DFT (PBEsol) gives a neutral vacant Ti site (Va$_\text{Ti}$) (site 2 of 2) in ZrTi$_2$VN$_4$ (space group F222) (supercell size: 32 atoms, reference: pure elements) a ΔE$_f$ of 3.20 eV.
HSE06 hybrid DFT gives a Br atom occupying a S lattice site (BrS) in Mn$_2$GeS$_4$ (space group I4$_1$/amd) (substituted fraction x = 1/16) a M$_{tot}$ per cell of 34.13 μB and a largest local magnetic moment (spin contribution) of 4.233 μB.
HSE06 hybrid DFT predicts that the (100) facet of YZrGe (space group P4/nmm) (8.3 Å slab) has a WF of 3.43 eV.
r2SCAN meta-GGA gives a neutral vacant O site (Va$_\text{O}$) in BaVAsO$_6$ (space group P312) (27-atom supercell) an average outward movement of the atoms coordinating the defect site of 0.271 Å and a largest displacement of a host atom of 0.478 Å.
HSE06 hybrid DFT predicts that a Pd atom occupying a Cu lattice site (PdCu) in distrontium cuprate (space group Immm) (substituted fraction x = 1/5) (remark: doubtful: it includes the strain energy of another functional's geometry) has a ΔE$_{sub}$ of -0.60 eV.
HISS predicts that the (110) facet of Hf$_5$Rh$_4$Cu (space group P4/mmm) (4.6 Å slab) has a calculated band-gap energy of 0.00 eV.
WC predicts that W$_2$Mo$_2$RuRhCo$_{10}$ (space group Imm2) has a D(E) averaged from about 0.4 eV below to about 0.4 eV above E$_F$ of 0.893 states/eV per atom, a spin polarisation in the vicinity of the Fermi level of -0.62 % and a largest local magnetic moment (spin contribution) of 0.217 μB.
SevenNet-0+D3(BJ) (machine-learned potential) gives the (001) facet of YSeO$_3$F (space group P2$_1$/c) (3.5 Å slab) a surface energy of 0.48 J/m2.
DFT (PBEsol) gives a neutral As-on-Sb antisite (next to 3 Al and 1 Ga) in Ga3Al3As4Sb2 (space group P3m1) (48-atom cell, from the pure elements) a ΔE$_f$ of -0.72 eV.
HSE12 gives Ca$_2$PBr (space group R$\bar{3}$m) a calculated band-gap energy of 2.53 eV.
r²SCAN+SOC predicts that the (010) surface of TaNbMoP3 (space group Cm) (4.9 Å film) has a D(E) averaged from about 0.2 eV below to about 0.2 eV above E$_F$ of 0.399 states/eV per atom.
r2SCAN meta-GGA predicts that the (101) facet of IrNi$_5$Zn$_4$ (space group P4/mmm) (5.2 Å slab) has a mean nearest-neighbour distance of 2.433 Å, a film thickness t from the outermost nuclear positions of 4.572 Å and a shortest interatomic distance of 2.335 Å.
SG4 predicts that an Ag atom occupying a Cu lattice site (AgCu) in Nb$_4$CuSi (space group P4/mcc) (substituted fraction x = 1/8) has a ΔE$_{sub}$ of 1.15 eV.
DFT (PBEsol) predicts that a vanadium atom occupying a Nb lattice site in Zr$_4$NbZn$_3$ (space group P4/mmm) (substituted fraction x = 1/4) has a ΔE$_{sub}$ of 0.25 eV.
r²SCAN+D3(BJ) gives a free-standing 2D crystal of ZrV$_2$Te$_6$ (space group C2/m) (1 layer thick) a cleaving energy of 0.40 J/m2.
DFT (PBEsol) gives the (110) surface of AuSn4Sb2 (space group C2/m) (7.9 Å film) a WF of 4.51 eV.